GGA-PBEsol gives a neutral V_Ga center (site 2 of 2) in InGaAl2N4 (Cm) (32-atom supercell, referenced to the pure elements) a formation enthalpy of 7.50 eV.
GGA-PBEsol gives SnSi2 (I4/mmm) an a of 3.313 Å, a lattice parameter c of 10.22 Å, a mass density of 5.174 g/cm3, a ⟨dNN⟩ of 2.687 Å and a minimum atomic pair distance r_min of 2.520 Å.
GGA-PBEsol predicts that a (110)-oriented D03 Fe3Ga surface (Fm-3m) (8.0 Å thin film) has a magnetic moment of 1.68 μ_B/atom.
GGA-PBEsol gives a (11-20)-oriented TiBi2AlO6 surface (R-3) (5.5 Å thin film) a surface energy of 0.59 J/m².
GGA-PBEsol predicts that Rb2ClI (P4/mmm) has an E_f of -1.77 eV atom⁻¹.
HSE06@PBE predicts that a (010)-oriented Ga3AlPAs3 surface (Cm) (9.9 Å thin film) has an ionization energy of 5.51 eV.
PBE+D3(BJ) predicts that C substituting for N (next to 4 Ga) in Ga5AlN3P3 (P3m1) (1 in 12) (remark: doubtful: it includes the strain energy of another functional's geometry) has an energy of substitution of 1.23 eV.
MACE-MPA-0+D3(BJ) (machine-learned potential) predicts that a Nb_Ti center (6-fold site) in HfTiO4 (Cm) (1 out of 8) has an energy of substitution of 0.85 eV.